First-principles data

crystal  symmetry  case  theory  remark  surface energy σ [J/m^2]
hafnium orthosilicate(100) surface  P-42_1m, tetragonal  6.7-Å-thick slab  DFT-PBEsol  -  0.90
wurtzite AlAs  P63mc  (10-10) surface, 10.5 Å film  rSCAN  doubtful: it includes the strain energy of another functional's geometry  0.75
CuAl6(100) surface  C2/m, monoclinic  16.8-Å-thick slab  DFT-PBE  doubtful: it includes the strain energy of another functional's geometry  0.94
TaTiRu2(110) surface  P4/mmm, tetragonal  6.5-Å-thick slab  DFT-PBEsol  -  2.60
Al2AsSb  R3m  (11-20) surface, 4.2 Å film  SCAN  doubtful: it includes the strain energy of another functional's geometry  0.58
YSc2InN4  I-4m2  (100) surface, 9.4 Å film  PET-OMAD-S (machine-learned potential)  -  1.02
IrCo6(10-11) surface  R-3, rhombohedral  12.5-Å-thick slab  DFT-PBEsol  -  2.90
ordered Sn0.5Si0.5O2(001) surface  P2_1, monoclinic  9.4-Å-thick slab  DFT-PBEsol  doubtful: it includes the strain energy of another functional's geometry  0.31